compound & space group & case & functional & remark & result \\
\hline
Re(0001) with a terrace F coverage of 1.0 nm⁻² & - & etch step *ReF5 + *F → ReF6(g) (the Re is an adatom, and takes F from the terrace), 1.05 nm² cell & rev-vdW-DF2//r²SCAN+rVV10 & not checked against measurements; a higher saddle may lie on the way & barrier height 0.99 eV; reverse reaction barrier with the products still adsorbed 0.03 eV \\
reaction dmbd* + O* → CH3C(CH)C(CH2)CH3* + OH* on Ru(0001) & - & dmbd: 2,3-dimethylbutadiene & optB88-vdW//rev-vdW-DF2 & the same calculation in rev-vdW-DF2 missed its lab check & E$_{a}$ relative to separately adsorbed reactants 1.37 eV \\
initially clean Al(111) after adsorption of 29.0 O atoms per nm² & - & reaction 1/2 O2(g) → O(surface), 0.83 nm² cell & rev-vdW-DF2//r²SCAN+rVV10 & r2SCAN+rVV10 missed its lab check; a rebuilt layer, which a real surface needn't reach & mean ΔE$_{rxn}$ from zero up to this coverage -5.06 eV; ΔE$_{r}$ averaged over the coverage interval starting at 21.8 nm⁻² and ending at this coverage -5.42 eV \\
amorphous Al2O3 on amorphous InGa3Zn2O8 & - & O atom (bonded to 1 Al at 1.74 Å, 1 Ga at 1.85 Å and 1 Zn at 2.01 Å; 4.0 Å from the defect's centre; 1.1 Å into the amorphous InGa3Zn2O8 from the interface) at an O vacancy with added 2 H (charge +4; 1.1 Å into the amorphous Al2O3 from the interface) in a stack & PBEsol ΔSCF on HSE06 geometries & atoms' shifts narrowly missed their lab check; one small model of the interface; includes a wider rearrangement of the stack; atoms move off their sites; the passivant doesn't stay bonded at the defect & O 1s core-level shift relative to the same atom in the defect-free structure 1.01 eV; initial-state contribution to the O 1s core-level shift relative to the same atom without the defect 0.73 eV; final-state component of the O 1s CLS vs. the same atom in the defect-free cell 0.28 eV \\
BN & F$\bar{4}$3m & Fe replacing B, in its lowest form at each charge & DFT-r2SCAN & not checked against measurements & triply degenerate eigenvalue of the elastic dipole tensor (q = +1, E$_{F}$ = E$_{v}$, > 0 for dilatation of the crystal) 18.7 eV \\
gaseous triethylindium (InEt3) & - & In atom (bonded to 3 C), isolated molecule & r²SCAN ΔSCF on r²SCAN+rVV10 geometries & its lab check passed, but lacked some of these elements & binding-energy shift ΔE$_{B}$ of the In 3d5/2 peak from In with 3 C neighbours in trimethylindium vapour -0.36 eV; initial-state part of the In 3d5/2 shift (relative to In bonded to 3 C in gaseous InMe3) -0.13 eV; final-state (screening) part of the In 3d5/2 shift (relative to In bonded to 3 C in gaseous InMe3) -0.23 eV \\
SiC & F$\bar{4}$3m & phosphorus on a carbon site at a coherent twin boundary (CTB) on (111), a rotation twin, charge +1 & HSE06 on r²SCAN geometries & not checked against measurements & dopant segregation energy at the site closest to the fault plane, taken from the side of the polar fault with the lower dopant energy, negative values meaning segregation is favored 0.047 eV; dopant segregation energy at the most favorable site near the fault, taken from the side of the polar fault with the lower dopant energy, negative values meaning segregation is favored -0.034 eV \\
GaAs & - & Ge replacing As, charge -1 & DFT-HSE06 & - & on-site IFC of Ge (isotropic) 12.8 eV/Å² \\
rupture of the silicon–carbon bond of the low-k organosilicate model compound Si(OH)$_{2}$F-CH$_{3}$ by the HF$_{2}$⁻ anion in an aqueous medium & - & 3 further explicit waters, etchant at 1 mol/L, an alternative to the lowest path found, associative path & PBE0-D3(BJ)/SMD//B3LYP-D4 & this method missed its lab check & overall free-energy barrier ΔG‡ (25 °C, largest climb from the reactants or any earlier minimum) 146.0 kJ mol⁻¹ \\
dissociation of adsorbed CH$_{3}$C into adsorbed CH$_{2}$C and an adsorbed H atom on Si-terminated PtSi(011) (axes b < a < c) & - & - & harmonic transition-state theory on RPBE//rev-vdW-DF2 & the surface itself rearranges & log10(k$_{f}$/s⁻¹) at 200 °C 4.1; log10(k$_{f}$/s⁻¹) at 300 °C 5.6; log10(k$_{f}$/s⁻¹) at 400 °C 6.7; log10 of the reverse rate constant in s⁻¹ at 300 °C, per site at unit coverages 2.4 \\
three-coordinated Ge defect (2 × Ge, 1 × O neighbors) near the interface of Ge(001) with HfO$_{2}$ & - & 0.4 Å into the Ge from interface 2, the lower (001) face of Ge against HfO2, total charge 0, reaction: Ge• + H2 → Ge-H + H & r²SCAN+rVV10 & one path at one site in one model; the released atom ends up bonded, not free; the start is hardly a minimum; not checked against measurements & IS energy referenced to the separated reactants, neutral dangling bond and gas-phase H$_{2}$ 0.67 eV \\
In-Zn-O in the amorphous phase (In:Zn at. ratio 1:1) & - & Zn atom (bonded to 4 O; 3.02 Å from the defect) at interstitial H (charge -1; as a hydroxyl; nearest metals Zn at 2.5 Å, Zn at 2.6 Å, Zn at 2.7 Å, In at 2.8 Å and Zn at 3.0 Å) & DFT-r2SCAN & not checked against measurements; a learned potential made the glass; it may ionize in a larger cell; metals trap two of the electrons, and in HSE06 such forms are almost never as stable as charge +1; includes a lasting rearrangement of the glass; without the cell's charged background, about 0.2 eV higher per unit of positive charge; with the core hole its sign may differ & initial-state contribution to the Zn 1s binding energy shift from the average over Zn atoms in the defect-free film -0.16 eV; Zn 1s binding energy shift in the initial-state approximation, relative to the same atom without the defect -0.33 eV \\
pristine Cu(111) compared to a-HfO$_{2}$ with a surface OH density of 6.7 per nm² & - & initial uptake of methoxo(methyl)bis(methylcyclopentadienyl)hafnium after the inhibitor trimethoxy(propyl)silane (100 Pa; a layer with a one-molecule gap in each cell wherever it stays), precursor at 10 Pa & transition-state theory on r²SCAN+rVV10 (no better than guessing on published processes) & this method missed its lab check on sticking probabilities; first steps on ideal surfaces, not a film's selectivity; one patch of a glass that a learned potential made; the limits are for a further step that takes 1 s or no time; this approach missed its lab check on selectivity & lower bound on the orders of magnitude by which uptake is faster on Cu(111) than on HfO$_{2}$ at 150 °C 11.0; upper limit of log10(R_Cu(111)/R_HfO$_{2}$) for uptake at 150 °C 16.2 \\
ZB AlN containing 25% boron (cation basis) & - & stress-free, one quasi-random Al36B12N48 cell & r²SCAN+rVV10 & - & ECN of Al 4.0; mean interatomic distance from Al to its bonded neighbors 1.869 Å; ECN of B 3.9; mean interatomic distance from B to its bonded neighbors 1.646 Å; ECN of N 3.6; mean interatomic distance from N to its bonded neighbors 1.783 Å \\
wurtzite GaN with Sc on 25% of the cation sites, with the dopants filling adjacent basal planes in turn & - & stress-free, Ga36Sc12N48 cell, uniform polarization reversal through the layered hexagonal structure & HSE06 on r²SCAN+rVV10 geometries & not checked against measurements & activation barrier for ferroelectric switching 319.2 meV per formula unit \\
a-Si$_{3}$N$_{4}$ with F and NH after structural rearrangement & - & one impact of a neutral 50 eV Ar atom, incident along the normal, on a line that passes 1.77 Å from H 0.7 Å above the top and 1.30 Å from N at the top, slab at 0 K & PBEsol on r²SCAN geometries & not checked against measurements; a longer run might end differently; one trajectory, not a mean; a learned potential made the glass & net energy change of the relaxed slab plus any departed species at rest, relative to the pristine slab and the free projectile 6.11 eV \\
amorphous InGaZnO4 & - & O atom (bonded to 2 In, 1 Ga and 1 Zn at 2.05 to 2.19 Å), defect-free, quenched sample 3 & DFT-r2SCAN & such values missed their lab check; a learned potential made the glass & ¹⁷O quadrupolar coupling constant C_Q -1.43 MHz; EFG tensor asymmetry 0.80 \\
Ca-doped wurtzite ZnS with Ca on 16.7% of cation sites & - & stress-free, one quasi-random Zn40Ca8S48 cell & DFT-PBEsol & not checked against measurements; functionals disagree widely & squared thickness-mode coupling factor k_t² 6.8 % \\
Bi adatom on suspended graphene containing a divacancy (DV) & - & - & HSE06+rVV10 on r²SCAN+rVV10 geometries & the same calculation in r2SCAN+rVV10 missed its lab check & maximum binding energy over all sites, relative to the free atom (positive = bound) 3.38 eV; E$_{TS}$ − E$_{free}$ atom for penetration through the sheet -1.07 eV; energy at the most stable site relative to an adatom on the pristine sheet -3.18 eV; saddle-point energy for permeation through the sheet, relative to an adatom on the pristine sheet -0.87 eV \\
gas-phase ion-pair formation e⁻ + InCl2(OEt) → InCl2⁻ + OEt⁺ (rearranged) + e⁻ & - & - & B2GP-PLYP-D3(BJ)//ωB97X-D3(BJ) & not checked against measurements & thermodynamic threshold energy at 0 K 5.87 eV \\
F⁻ production by DEA to gas-phase CF$_{3}$I with CF$_{2}$I as the neutral fragment & - & - & r²SCAN-D4//ωB97X-D3(BJ) & not checked against measurements & thermodynamic threshold energy at 0 K 1.69 eV \\
wurtzite-type Zn$_{0.67}$Mg$_{0.33}$O containing Ce at 2.08% of cation sites and charge-balancing cation vacancies at 2.08% of cation sites & - & stress-free, one quasi-random Zn30Mg16CeO48 cell & r²SCAN+rVV10 & - & mean Born effective charge of O, ⊥ c -1.99 e; mean Born dynamical charge of O along [0001] or [001] (c axis) -2.06 e \\
oxygen atom at a regular site near the amorphous HfO$_{2}$/amorphous In$_{2}$O$_{3}$ interface & - & 6.5 Å into the amorphous In2O3 from interface 2, total charge +1, reaction: O-H → H on another O, sought towards the channel's middle & HISS + transition-state theory with a kT/h prefactor & one path at one site in one model; may include a change elsewhere in the stack; not checked against measurements & log10 of the ZPE-corrected reverse rate constant in s⁻¹ at 125 °C -3.0; log10 of the ZPE-corrected reverse rate constant in s⁻¹ at 400 °C 3.7 \\
reaction MoO2(acac)2(g) + Zn(C2H5)2(g) → Mo(s) + Zn(g) + CHCCCH(g) + 2 C2H4(g) + 6 CO(g) + 7 H2(g) & - & acac: acetylacetonate & ωB97M(2) with measured sublimation enthalpies & the same calculation in ωB97M-V missed its lab check & reaction enthalpy at 298 K 13.30 eV \\
an O vacancy near the interface of SiO2 on the polar faces of GaN & - & 4.1 Å into the amorphous SiO2 from interface 2, the N face, (000-1), of GaN against SiO2, at a site bonded to 2 Si & TASK & one site in one model; the same calculation in HSE06 missed its lab check & effective correlation energy U (negative for negative-U behavior), charge state +1 -0.46 eV \\
Ti-doped polar orthorhombic HfO$_{2}$ (Pca2₁) with Ti on 18.8% of cation sites & - & stress-free, one quasi-random Hf26Ti6O64 cell, single domain, axis 1 the long one and 3 along the polarization as counted from fluorite & DFT-HSE06 & not checked against measurements & e31 -5.57 C/m2; e32 -2.86 C/m2; e15 -1.12 C/m2; e24 0.18 C/m2 \\
P-doped amorphous SiO2 (PSG) with eight Si atoms for every P atom (simulation cell Si$_{32}$P$_{4}$O$_{74}$) & - & one HCl molecule, at one cell's bottleneck, in a ring of 9 Si, 1 P and 10 O atoms, centred 2.23 Å from the nearest atom of the undisturbed glass, closest contact H to O 2.14 Å & PBE0-D3(BJ) on r²SCAN+rVV10 geometries & not checked against measurements; the glass is a bond-switching model; for the intact gas, which may also react with the glass & overall permeation barrier along the optimal minimum-energy path (MEP) through the glass, referenced to the isolated gas species 0.96 eV; E$_{a}$ for diffusion (highest transition state on the easiest route through the glass vs. the most stable site) 1.30 eV \\
SiH2I2 adsorbed on Cu(111) & - & - & r²SCAN+rVV10//rev-vdW-DF2 & the same calculation in rev-vdW-DF2 missed its lab check on binding energies; an adsorbate has partly split; some starts fell apart, so it may be short-lived & harmonic-oscillator adsorption free energy at 10 Pa, 200 °C -1.39 eV; harmonic-oscillator adsorption free energy at 10 Pa, 300 °C -1.14 eV; harmonic-oscillator adsorption free energy at 10 Pa, 400 °C -0.90 eV \\
N(O) substitutional point defect at the 180° domain wall with (010) wall plane in FE orthorhombic Pca2_1 HfO$_{2}$ & - & with the tetragonal pattern kept and the polar layers in register, at -1% biaxial strain across the polar axis, charge -1, defect at (0.25, 0.25, 0.25) of the non-polar parent's cell, 4-fold O site, one defect per 53 Å² of wall & r²SCAN on r²SCAN+rVV10 geometries & not checked against measurements; uncorrected for its images' field, which can attract the wall & defect–wall interaction energy, with attraction counted as positive 0.004 eV; abs(E$_{domain}$ 1 − E$_{domain}$ 2) of the defect 0.001 eV \\
clean CoSi$_{2}$(111) with the surface stacking sequence Si/Co/Si & - & S atom (bonded to H and C, and to Co of the surface) of intact adsorbed MeSH, coverage 0.91 per nm² & RPBE ΔSCF on r²SCAN+rVV10 geometries & its lab check passed, but had no case like this & S 2p3/2 binding energy (referenced to the Fermi level, calibrated to one measured line) 163.68 eV \\
amorphous SiO$_{2}$ with 4.1×10¹⁴ OH/cm² & - & reaction C3H9OSi* + H* → C3H10OSi at a full inhibitor layer of hexamethyldisilazane (bound by SiMe3(NHSiMe3) + H* → SiC3H9* + SiC3H11N; 2.8 per nm²), 1.45 nm² cell & optB88-vdW//r²SCAN+rVV10 & r2SCAN+rVV10 missed its lab check on layers' densities and losses; a lower path may exist; an unconfirmed saddle; one patch of a glass that a learned potential made; the slab has a lower form & barrier height 1.46 eV \\
gaseous Ir(C4H6) & - & name: (butadiene)iridium & ωB97X-D3(BJ) & - & Hirshfeld charge of the iridium atom 0.06 e; Hirshfeld charge on the butadiene ligand -0.05 e; Ir Hirshfeld spin population 0.84; Hirshfeld spin population on the butadiene ligand 0.16 \\